DFT results

According to r2SCAN, Sn2GeSeTe2 in P3m1 has an a-axis lattice constant of 4.298 Å and a unit cell dimension c of 22.28 Å.
According to r2SCAN, Mn substituting for Si in chalcopyrite CdSiAs2 in I-42d (10% Mn) has an a-axis lattice constant of 5.910 Å, a unit cell dimension c of 11.03 Å, a ⟨d⟩ from the doped site to its 4 NNs of 2.426 Å and a ΔV/V (per-atom volumes) of 0.522 %.
According to HSE06, a Se-on-Cl substitution (SeCl) (next to 1 Co) in Cs3CoCl5 in I4/mcm, #140 (1-in-20 replacement) has an a-axis lattice constant of 9.406 Å, a unit cell dimension c of 14.78 Å, a mean shortest interatomic distance from the doping site of 2.332 Å and a ΔV/V (per-atom volumes) of 0.860 %.
At the r2SCAN level, SrPdP in P-6m2 shows an a-axis lattice constant of 4.134 Å and a unit cell dimension c of 4.468 Å.
According to r2SCAN, Zr2Zn3 in Fdd2, #43 has an a-axis lattice constant of 9.387 Å, a unit cell dimension b of 13.73 Å, a unit cell dimension c of 5.485 Å, a calculated density of 7.114 g/cm^3, a mean NN distance of 2.607 Å and a minimum atomic pair distance r_min of 2.480 Å.
At the r2SCAN level, a Ba-on-Sr substitution (BaSr) in SrIrZn2 in R3m, #160 (1-in-8 replacement) shows an a-axis lattice constant of 4.364 Å, a unit cell dimension c of 16.21 Å, a ⟨d⟩ from the doped site to its 11 NNs of 3.428 Å and a ΔV/V (per-atom volumes) of 0.903 %.
At the r2SCAN+rVV10 level, W2MoVTe8 in P3m1, #156 shows an a-axis lattice constant of 3.554 Å and a unit cell dimension c of 28.28 Å.
According to r2SCAN, a Pb-on-Ga substitution (PbGa) (next to 8 Ga and 4 Mn) in Mn2Ga3 in P4/m, #83 (1-in-18 replacement) has an a-axis lattice constant of 6.215 Å, a unit cell dimension c of 3.909 Å, a ⟨d⟩ from the doped site to its 12 NNs of 2.900 Å and a ΔV/V (per-atom volumes) of 5.997 %.
According to PBEsol, a vanadium-on-Te substitution in KTeOF3 in P21, #4 (1-in-4 replacement) has an a-axis lattice constant of 5.738 Å, a unit cell dimension b of 5.234 Å, a unit cell dimension c of 7.606 Å, a ⟨d⟩ from the doped site to its 4 NNs of 1.812 Å and a ΔV/V (per-atom volumes) of 1.926 %.
At the HSE06 level, La substituting for Y in Y6MoO12 in R-3 (1 in 12) shows an a-axis lattice constant of 9.770 Å, a unit cell dimension c of 9.363 Å, a ⟨d⟩ from the doped site to its 7 NNs of 2.442 Å and a ΔV/V (per-atom volumes) of 1.588 %.
According to r2SCAN, a S-on-Se substitution (SSe) in MgCdZn2Se4 in I-42m, #121 (1-in-16 replacement) has an a-axis lattice constant of 5.808 Å, a unit cell dimension c of 11.77 Å, a ⟨d⟩ from the doped site to its 4 NNs of 2.442 Å and a ΔV/V (per-atom volumes) of -0.886 %.
According to r2SCAN, V9Mo2 in C2/m has an a-axis lattice constant of 12.45 Å, a unit cell dimension b of 4.294 Å, a unit cell dimension c of 6.477 Å and a lattice angle β of the conventional cell of 119.9 deg.